Calculated properties

Formula; Symmetry; System; Functional; Remark; Result
MgSc4PtCu2; R-3m; neutral Cu vacancy, 32-atom supercell, elemental reference states; HSE06; doubtful: it includes the strain energy of another functional's geometry; formation energy 1.32 eV
Mn2B; I4/mcm; Co substituting for Mn, 1 in 16; PBEsol; -; "lattice constant a 5.011 Å; lattice constant c 4.063 Å; mean distance from the doped site to its 15 nearest neighbours 2.445 Å; change in volume per atom 0.032 %"